We ran r2SCAN+rVV10 on Mn2Cr3 (105) in I4/mmm and found that its surface energy γ is 2.51 J m-2.
When RhCo2 (111) in Pnma is calculated with PBEsol, the surface energy γ is 2.66 J m-2.
When Ti2Te3 in Pbcn is calculated with r2SCAN+rVV10, the maximum local moment m_max is 0.91 Bohr magnetons, the Js is 0.18 T, the unsigned degree of spin polarisation at EF is 100 % and the min(E_non-FM) − EFM is 19 meV per magnetic atom.
We ran r2SCAN+U on V3CrO8 in C2 and found that its total magnetic moment per atom is 0.42 Bohr magnetons per atom.
When TiK4SiF12 in P-3m1 is calculated with GW (G0W0@r2SCAN), the theoretical energy gap is 9.66 eV.
We ran HSE06 on ThTe2 in Pnma and found that its theoretical energy gap is 0.52 eV.
When WLaO5 in P-1 is calculated with r2SCAN+rVV10, the cell volume per atom is 12.6 Å3/atom.
We ran r2SCAN+U on Ni5GeO10B2 in C2/c and found that its formation enthalpy is -1.76 eV per atom.